Compound & Space group & Case & Theory & Remark & Work function Φ [eV] \\
\hline
La5NiTe2 & Pbam, #55 & (100) face, 12.1 Å thin film & r²SCAN & - & 2.74 \\
Ti4Ru & R-3m, #166 & (10-10) face, 5.1 Å thin film & HSE03 & - & 3.37 \\
MgIrP & P21/c & (010) surface, 5.2 Å film & v2-sregTM & - & 4.54 \\
Ba3Ag2Sn2 & C2/m & (010) surface, 7.4 Å film & PBEsol & - & 2.93 \\
TaSn3S2Se6 & P2/m, #10 & 2D slab, 2-layer stack & HSE06+D3(BJ) & doubtful & 5.43 \\
Ta2Nb & I4/mmm, #139 & (100) face, 9.8 Å thin film & vdW-DF-cx & - & 3.23 \\
Ti2Co2Cu & P4/mbm, #127 & (100) face, 6.7 Å thin film & r2SCAN+rVV10 & - & 3.80 \\
Ca4IrCu & C2/c, #15 & (001) face, 8.0 Å thin film & r²SCAN & - & 2.67 \\